{"formula": "ordered Hf0.5Ti0.5N(110)", "sg": "P4/mmm, no. 123", "case": "10.9 Å film", "xc": "PBEsol", "computed band-gap energy [eV]": 0.0}
{"formula": "GaBiO3", "sg": "R32, no. 155", "xc": "PBE", "computed band-gap energy [eV]": 1.5}
{"formula": "δ′-Ti2N", "sg": "I41/amd", "case": "(001) surface, 6.7 Å film", "xc": "PBE", "computed band-gap energy [eV]": 0.0}
{"formula": "SnBiSbTe4", "sg": "R3m", "xc": "HSE03", "computed band-gap energy [eV]": 0.4}
{"formula": "GaAsP2", "sg": "Cm, no. 8", "case": "freestanding sheet, 2 layers", "xc": "optB88-vdW", "computed band-gap energy [eV]": 0.0}
{"formula": "FeB-type hafnium monosilicide(100)", "case": "13.8 Å film", "xc": "PBEsol", "computed band-gap energy [eV]": 0.0}
{"formula": "SnSi2N4", "sg": "Pm, no. 6", "xc": "HSE06", "computed band-gap energy [eV]": 3.5}
{"formula": "Sn2MoS6", "sg": "C2/m, no. 12", "xc": "rev-vdW-DF2", "computed band-gap energy [eV]": 0.0}
{"formula": "NiAl2", "sg": "P-3m1, no. 164", "xc": "LDA", "computed band-gap energy [eV]": 0.0}
{"formula": "Ag", "case": "(0001) film, about 7 Å thick, with Co for the outermost Ag", "xc": "RPBE", "computed band-gap energy [eV]": 0.0}
{"formula": "ordered Ba0.75Sr0.25FCl", "sg": "I4mm, no. 107", "xc": "HSE06@PBE", "computed band-gap energy [eV]": 6.9}
{"formula": "CsCl-type HgLa", "xc": "SCAN", "computed band-gap energy [eV]": 0.0}